First-principles data

LDA gives SiBr4 in P21/c (+1.5% uniaxial strain along [001]) a mean electron mass of 0.67 m_e.